{"formula": "CsBiO2", "sg": "C2/c", "xc": "DFT-HSE06", "net magnetic moment [μB/atom]": 0.00}
{"formula": "monoclinic SrY2Te4", "sg": "P2/m", "xc": "the study of doping limits (r2SCAN+rVV10, against HSE06's band edges)", "n-type doping limit below the conduction-band bottom [eV]": -0.45, "p-type doping limit above the valence-band top [eV]": 0.40}
{"formula": "layered perovskite Sr2MoO4", "sg": "I4/mmm", "xc": "r2SCAN+rVV10", "elongation of the equilibrium shape": 1, "flatness of the equilibrium shape": 1.16, "share of the equilibrium shape on its main form of face [%]": 33, "mean surface energy of the equilibrium shape [J/m²]": 1.256, "formation energy of a 5 nm particle [eV per atom]": -2.662, "sphericity of the equilibrium shape": 0.91}
{"formula": "orthorhombic GeMoO2", "sg": "Cmce", "xc": "vdW-DF-cx", "net magnetic moment [μB/atom]": 0.00}